First-principles data

Ru2Al3 [I4/mmm], Al on Ru's site paired with one Ru vacancy by DFT-r2SCAN (remark: not checked against measurements; uses lower magnetic states in which it wasn't relaxed) -> binding energy (positive if they attract) (Ru vacancy and Al on Ru's site) 0.33 eV